compound; case; method; remark; infrared intensity per cell for polarization perpendicular to the surface [km/mol]
amorphous SiO2 with 4.1 OH per nm²; "band of the symmetric Si-Cl stretch of Cl bonded to Si (mixed with the skeletal bend at Si bonded to C, two Cl and O; one mode per cell) at the reacting site before the step O-H* + O-Si(nPr)Cl2* → (O)2Si(nPr)Cl* + HCl (earlier: Si(nPr)Cl3 binds at O-H and loses Cl as HCl), 1.5 nm² cell"; r2SCAN+rVV10; "not checked against measurements; one small patch, and a learned potential made the glass; less sure, as it couples to atoms that were held"; 36
dimerized Si(100)-(2×1) slab with one Si–OH and one Si–H bond per dimer (all Si–OH on the same side of the row); band of the Si-O stretch of OH bonded to Si (one mode per cell) at the reacting site after the step O-H* + O-MoO2Cl* → (O)2MoO2* + HCl (earlier: MoO2Cl2 binds at O-H and loses Cl as HCl), simulation cell of 1.2 nm²; rev-vdW-DF2; "not checked against measurements; the product may have lower forms"; 27